Compound & Symmetry & System & Method & out-of-plane strain normal to (001) [%] \\
\hline
GeHf$_{2}$ & I4/mcm & -2% isotropic strain within the (001) plane & PBE & 1.230 \\